Simulation summary

Formula  Space group  System  Functional  e²qQ/h for ⁶⁹Ga [MHz]  Integrated spin magnetization in the atom's Voronoi volume [electrons]
wurtzite GaN  #186  H interstitial paired with a native N interstitial, charge +1, spin 1/2, about C1 symmetry, nucleus: Ga with 4 N at 1.89 to 1.99 Å, 2.73 Å from the atom with the most spin  r2SCAN on HSE06 geometries  48.5  0.021